Task: estimate the r2SCAN meta-GGA result for NiRuIr3 (P21/m).
Answer: average Bader volume per Ni atom 9.7 Å³, average Bader volume per Ru atom 12.8 Å³ and average Bader volume per Ir atom 14.9 Å³